Calculated properties

Compound  Space group  Method  Remark  Result
NdMgGa₂  I4₁/amd  r2SCAN  4f moments left out  net magnetic moment μ 0.0 μB/atom
ordered Na₀.₅Li₀.₅BiO₃  P1̄  r²SCAN+rVV10  -  enthalpy of formation -1.3 eV/atom